BaInSb (Pnma), (100) slab, thickness t = 8.2 Å / r²SCAN+D3(BJ)-ATM / work function φ 3.41 eV
Co12Al11CdSi6 (P31m) / HSE12s / DOS within ~0.4 eV of EF 0.452 states/eV per atom
WTi2IrO8 (Cmm2), F substituting for O (site 2 of 4), 6.25% F / r²SCAN / DOS within ~0.4 eV of EF 0.328 states/eV per atom
beta-Cr2N (P-31m) / optPBE-vdW (remark: doubtful: it includes the strain energy of another functional's geometry) / heat of formation -0.44 eV per atom; vs experiment: formation enthalpy = -30.5 kcal/mol (298 K)
Zr8Au (I4/mmm), (001) surface, 8.4 Å film / GGA-PBEsol / work function φ 3.67 eV
W3CrCN3 (P3m1) / PBEsol+DMFT / largest local d moment surviving at long times in the paramagnet 0.517 Bohr magnetons / largest instantaneous d-shell moment m_inst 2.045 Bohr magnetons
Ti2N2S (P63/mmc), arsenic dopant on a sulfur site (As_{S}), on 1 of 6 sublattice sites / r²SCAN / length of lattice vector a 3.390 angstrom / c-axis lattice parameter 12.26 angstrom / average nearest-neighbor distance at the 12-coordinate dopant site 2.852 angstrom / volume change per atom 1.045 %
MgCdSc3Ag (I4/mmm) / OFR2 / DOS within ~0.4 eV of EF 0.916 states/eV per atom / mixing energy relative to Mg2Sc3Ag and Cd2Sc3Ag in the P4/mmm structure -4.920 meV per atom
Nb3V4Sn2 (P-3m1), (11-20) slab, thickness t = 9.0 Å / HSE06 / calculated bandgap 0.00 eV
ordered ZnSe0.4Te0.6 (Imm2) / r²SCAN / atomic volume 26.1 Å³ per atom
Ni2Cu4Al (R3m) / r²SCAN / DOS within ~0.4 eV of EF 0.622 states/eV per atom / spin polarisation in the vicinity of the Fermi level -26.54 % / maximum site-projected spin moment 0.479 Bohr magnetons
Cs2In2As2O (C2/m) / GGA-PBEsol / polycrystalline shear modulus in the Voigt-Reuss-Hill approximation 16.92 GPa / E_VRH 41.99 GPa / Hill-averaged Poisson ratio 0.240 / isotropic aggregate VP 3.033 km/s / polycrystalline shear wave velocity 1.773 km/s / θD from the mean sound velocity 190.2 K
MgRh2 (P63/mmc), (10-10) surface, 13.2 Å film / HSE12 / DOS within ~0.2 eV of EF 0.402 states/eV per atom
YSc4 (I4/mmm) / r²SCAN+SOC / heat of formation 0.07 eV per atom
Ti5Ge3O (P63/mcm) / PBEsol+DMFT / largest local d moment surviving at long times in the paramagnet 0.155 Bohr magnetons / largest instantaneous d-shell moment m_inst 1.644 Bohr magnetons
CsCuCdS2 (Cmme) / r²SCAN / B0 23 GPa